Computed values

Crystal & Symmetry & Method & Result \\
\hline
La$_3$PuO$_8$ & No. 63 & r2SCAN & m*$_h$,∥c 2.8 mₑ; b-axis hole mass m$_h$,b 4.9 mₑ; a-axis hole mass m$_h$,a 6.2 mₑ \\
Y$_3$AgGeS$_7$ & No. 173 & r2SCAN & m$_h$* (ab plane) 0.75 mₑ; m*$_h$,∥c 2.7 mₑ \\
Rb$_4$AgAuSb$_2$ & No. 12 & r2SCAN+rVV10 & m$_h$ at 13° to the (100) plane normal 1.9 mₑ; m* of holes at 13° from the c-axis 3.1 mₑ; b-axis hole mass m$_h$,b 6.1 mₑ \\
AuC$_3$NH$_5$Cl & No. 11 & r2SCAN+rVV10 & b-axis hole mass m$_h$,b 1.2 mₑ; hole band mass in a direction inclined at 4° to [100] 5.8 mₑ; hole effective mass m$_h$* at 4° from the (001) normal 44 mₑ \\
Li$_2$PbTeO$_6$ & No. 34 & r2SCAN & m*$_h$,∥c 1.9 mₑ; a-axis hole mass m$_h$,a 7.4 mₑ; b-axis hole mass m$_h$,b 9.9 mₑ \\
C22H28Cd2Cl2N4O6 & P-1 & r2SCAN+rVV10 & hole effective mass m$_h$* at 11° from [010] 14 mₑ \\
Cu2Pt3O8 & P-1 & r2SCAN & effective mass of holes at 15° to the ac-plane normal 2.2 mₑ; m$_h$ at 6° to the (100) plane normal 6.2 mₑ; m* of holes at 11° from the c-axis 7.9 mₑ \\
K2NbSi6O15 & P-1 & r2SCAN & a-axis hole mass m$_h$,a 8.5 mₑ \\
K$_2$UAs$_2$Se$_6$ & No. 2 & r2SCAN+rVV10 & hole effective mass m$_h$* at 14° from [010] 8.5 mₑ; hole band mass in a direction inclined at 15° to [100] 15 mₑ \\
Fe2OBr2 & Fddd & r2SCAN+U & m*$_h$,∥c 0.88 mₑ; b-axis hole mass m$_h$,b 2.7 mₑ; a-axis hole mass m$_h$,a 3.5 mₑ \\
Na2Sr3US6 & C2/m & r2SCAN+rVV10 & [101] hole mass 6.1 mₑ \\
C$_8$H$_9$IO$_2$ & No. 36 & r2SCAN+rVV10 & m*$_h$,∥c 1.9 mₑ; a-axis hole mass m$_h$,a 3.2 mₑ; b-axis hole mass m$_h$,b 5.9 mₑ \\
C$_2$H$_2$KN$_5$O$_2$ & No. 14 & r2SCAN+rVV10 & b-axis hole mass m$_h$,b 14 mₑ \\
SrAs$_4$ & No. 92 & r2SCAN+rVV10 & m$_h$* (ab plane) 1.7 mₑ; m*$_h$,∥c 2.4 mₑ \\
CsKMgBr4 & P21/m & r2SCAN+rVV10 & b-axis hole mass m$_h$,b 0.50 mₑ; m* of holes at 5° from the c-axis 30 mₑ \\
Cs$_5$Br$_4$Cl & No. 71 & r2SCAN+rVV10 & b-axis hole mass m$_h$,b 1.1 mₑ; a-axis hole mass m$_h$,a 18 mₑ; m*$_h$,∥c 27 mₑ \\
C$_5$H$_6$O$_2$S$_3$Se & No. 14 & r2SCAN+rVV10 & b-axis hole mass m$_h$,b 9.9 mₑ; m*$_h$,∥c 43 mₑ \\
C$_{10}$H$_{20}$O$_3$S$_2$ & No. 2 & r2SCAN+rVV10 & hole mass 28° off [10$\bar{1}$] 2.5 mₑ; hole mass 10° off [101] 3.5 mₑ; effective mass of holes at 4° to the ac-plane normal 48 mₑ \\
Li$_3$ZrV$_2$S$_6$ & No. 12 & r2SCAN & hole band mass in a direction inclined at 18° to [100] 1.8 mₑ; b-axis hole mass m$_h$,b 3.1 mₑ; hole effective mass m$_h$* at 18° from the (001) normal 3.9 mₑ \\
Cl$_6$Na$_3$Rh & No. 163 & r2SCAN & m$_h$* (ab plane) 7.4 mₑ; m*$_h$,∥c 7.0 mₑ \\
HoB12H12 & C2/c & r2SCAN & a-axis hole mass m$_h$,a 1.9 mₑ; b-axis hole mass m$_h$,b 25 mₑ \\
C26H34I2N6Ni & P-1 & r2SCAN+rVV10 & a-axis hole mass m$_h$,a 14 mₑ \\
ZnTiSiO$_5$ & No. 9 & r2SCAN & m$_h$ at 11° to the (100) plane normal 2.7 mₑ; b-axis hole mass m$_h$,b 3.4 mₑ; m* of holes at 11° from the c-axis 9.2 mₑ \\
Rb3ScU2Se6 & C2/m & r2SCAN+rVV10 & b-axis hole mass m$_h$,b 1.5 mₑ; a-axis hole mass m$_h$,a 1.6 mₑ \\